We ran DFT-r2SCAN on triclinic LaSm$_2$Th$_4$N$_7$ (P1, #1) and found that its variation of reflectance R with polarisation at 633 nm is 5 points and its a* − b* is 59. When Sc3O4 (Fd-3m) is calculated with DFT-r2SCAN, the variation of reflectance R with polarisation at 633 nm is 0 points, the average interband ε$_2$ from 800 to 2500 nm is 4.4, the mean absorption cross section per unit volume of a small sphere in water at wavelengths from 700 to 1350 nm is 38.5 μm² per μm³ and the mean absorption cross section per unit volume of a small sphere in water at wavelengths from 400 to 700 nm is 4.9 μm² per μm³.